Simulation summary

boron nitride (space group F-43m, cubic), H_i, charge 0, spin 1/2, about C3v symmetry, nucleus: B with 4 N at 1.52 to 1.57 Å, 3.04 Å from the atom with the most spin, mean of 3 alike / HSE06 (remark: in a test radical the isotropic part was over 25% off the all-electron value) / a_iso(¹¹B) -4.18 MHz / axial part b of the boron-11 hyperfine tensor (where A∥ = a + 2b) 1.05 MHz